Calculations on In$_3$AlP$_2$ in Ibam, No. 72 with r2SCAN+SOC yield a calculated band gap of 0.00 eV.
With PBEsol, we obtain for RhZn in Pm-3m (on the lattice of RhAl) a calculated band gap of 0.00 eV.